Simulation summary

When a complex of a substitutional aluminum atom and a lattice vacancy in elemental silicon (Si) (charge -2, spin 1/2, about C2h symmetry, nucleus: Si with 3 Si at 2.35 to 2.41 Å and 1 Al at 2.70 Å, 3.62 Å from the atom with the most spin, mean of 2 alike) is calculated with DD-PBE0 on HSE06 geometries (remark: rough, as it's sensitive to the k-mesh; the isotropic part lacks core polarization), the ²⁹Si isotropic hf coupling (A_xx + A_yy + A_zz)/3 is 15.7 MHz and the ²⁹Si anisotropic HFCC A_aniso (A∥ = A_iso + 2A_aniso) is 0.36 MHz.